With GGA-PBEsol, we obtain for AlGa2N2P [Imm2] a formation energy of -0.54 eV per atom.
With vdW-DF-cx, we obtain for Mo2Re2S7Se [P3m1] (at 2 GPa) an average DOS within approximately ±0.4 eV of the Fermi level of 0.494 states/eV per atom.
Calculations on LaPt [P63/mmc, no. 194] with DFT-LDA yield a formation energy of -1.07 eV per atom. Experimentally, LaPt (Cmcm) has a formation enthalpy of -199 kJ/mol (298 K, high temperature calorimetry).
With r²SCAN, we obtain for Pt2In [P63/mmc] (at 10 GPa) an a-axis length of 4.484 Å, a unit-cell edge length c of 5.561 Å, a volumetric mass density of 17.32 g cm⁻³, an average nearest-neighbour interatomic distance of 2.653 Å, a shortest center-to-vertex distance in the In coordination polyhedron of 2.589 Å and a maximum distance from In to its first-shell neighbors of 2.938 Å.
Calculations on In3GaSe4 [P3m1, no. 156] (-0.8% axial strain in the [11-20] direction) with r2SCAN+D3(BJ) yield an average lateral strain of 0.217 %.
With MACE-MPA-0 (machine-learned potential), we obtain for CrRhNi2 [F222] (-2.4% biaxial strain in the (001) plane) a volume of 11.7 Å3/atom.
Calculations on Ba4RhAu [C2/m, no. 12] with GGA-PBEsol yield a lowest Γ-point phonon frequency excluding acoustic modes (imaginary reported as negative) of 34.15 cm-1.
With TPSS, we obtain for SrCaNi8Sn4 [I422, no. 97] (remark: doubtful: it includes the strain energy of another functional's geometry) a formation energy of -0.34 eV per atom.
Calculations on IrSn [R-3m] with GGA-PBEsol yield a formation energy of 0.06 eV per atom.
Calculations on HgAsSb [P3m1, no. 156] with RPA@r2SCAN (remark: doubtful: it includes the strain energy of another functional's geometry) yield a formation energy of 0.10 eV per atom.
Calculations on Ag2SbOF5 [Imm2] with WC yield an effective mass of electrons of 0.55 m0.
Calculations on Cd6LaSc [P4/mmm, no. 123] (-1.6% biaxial strain parallel to (001)) with GGA-PBEsol yield an average DOS within approximately ±0.2 eV of the Fermi level of 0.358 states/eV per atom, an energy difference ΔE with respect to the unstrained lattice of 2.046 meV atom⁻¹ and a mean in-plane stress σ_∥ (positive = tensile) of -1.137 GPa.
Calculations on La2NiPtO6 [C2/m, no. 12] (up-up-down magnetic order) with r²SCAN yield a largest on-site spin moment of 1.578 μ_B and a relative energy E_rel (ferromagnetic start = 0) of -5.502 meV per Ni atom.
With GGA-PBEsol, we obtain for SrAu2P2 [I4/mmm, no. 139] (in the SrNi2P2 lattice) an average DOS within approximately ±0.2 eV of the Fermi level of 0.374 states/eV per atom.
With GGA-PBEsol, we obtain for Bi3CuSiSe7 [P63, no. 173] a volumetric mass density of 7.173 g cm⁻³, an average nearest-neighbour interatomic distance of 2.459 Å, an a-axis length of 10.64 Å, a unit-cell edge length c of 5.998 Å and an average Bi-site bond length (9 nearest neighbors) of 3.133 Å.
With r²SCAN, we obtain for Mo2WRu4Co [C2/m, no. 12] an average Mo-site bond length (12 nearest neighbors) of 2.704 Å.
With r²SCAN, we obtain for MnNi2 [P21/m] (-1.5% uniaxial strain along [100]) an energy difference ΔE with respect to the unstrained lattice of 1.209 meV atom⁻¹ and a longitudinal stress in uniaxial tension (+) or compression (−) of -2.820 GPa.
Calculations on rhombohedral LaCuO3 with optB86b-vdW yield an average DOS within approximately ±0.2 eV of the Fermi level of 0.270 states/eV per atom.
With MACE-MPA-0+D3(BJ) (machine-learned potential), we obtain for RhSeSO8 [Cm, no. 8] (remark: doubtful: it relaxed to a cell whose proportions differ from the given one's by over 8%) a volume of 15.1 Å3/atom.
With HSE, we obtain for Sr3SiH2 [Cmcm, no. 63] a computed smallest valence-to-conduction band gap at the same k-point of 0.815 eV.
Calculations on HgSbTe2 [Amm2, no. 38] with HSE yield an average DOS within approximately ±0.2 eV of the Fermi level of 0.314 states/eV per atom and an average band velocity magnitude at E_F of 9.018 10⁵ m/s.
With r²SCAN, we obtain for Hg2GeS4 [I-42m] a formation energy of -0.30 eV per atom.
Calculations on AgRbK2Cl4 [P2/m] with PET-MAD-S 1.6 (machine-learned potential) yield a bulk modulus B_0 of 19 GPa.
With r²SCAN, we obtain for NbW3Ni4Ge4 [Pm] (+1.5% biaxial strain in the (001) plane) an a-axis length of 6.340 Å, a lattice parameter b of 3.682 Å, a unit-cell edge length c of 7.085 Å, a volumetric mass density of 11.74 g cm⁻³, an average nearest-neighbour interatomic distance of 2.422 Å and a shortest center-to-vertex distance in the Ni coordination polyhedron of 2.294 Å.
Calculations on MnTiCl6 [R-3, no. 148] with GGA-PBEsol yield a lowest Γ-point phonon frequency excluding acoustic modes (imaginary reported as negative) of 79.99 cm-1.
With MACE-MPA-0 (machine-learned potential), we obtain for CdZn2O3 [P3m1, no. 156] (+2.25% (10-10) biaxial strain, out-of-plane dimension fixed) an energy difference ΔE with respect to the unstrained lattice of 10.84 meV atom⁻¹ and a mean in-plane stress σ_∥ (positive = tensile) of 5.339 GPa.
Calculations on FeMn3Ni3 [R3m] (-0.8% uniaxial strain along [0001]) with v2-sregTM yield an average DOS within approximately ±0.2 eV of the Fermi level of 1.494 states/eV per atom.
Calculations on CSe2 [Pa-3, no. 205] (6 GPa) with rVV10 yield an effective mass of electrons of 1.32 m0.
With GGA-PBEsol, we obtain for Hf4CO [I41md, no. 109] a volume of 15.4 Å3/atom.
Calculations on CsGeO6Br [P312, no. 149] with MS2 (remark: doubtful: it includes the strain energy of another functional's geometry) yield a formation energy of -0.64 eV per atom.
Calculations on CoRhH6 [R-3, no. 148] with r²SCAN yield a computed smallest valence-to-conduction band gap at the same k-point of 0.522 eV.
With r²SCAN, we obtain for ZrSiC2 [P3m1] (+1.5% biaxial strain in the (0001) plane, other dimensions held) a harmonic average of the effective mass of holes over crystal directions of 0.409 m0, an energy difference ΔE with respect to the unstrained lattice of 6.672 meV atom⁻¹ and a mean in-plane stress σ_∥ (positive = tensile) of 5.254 GPa.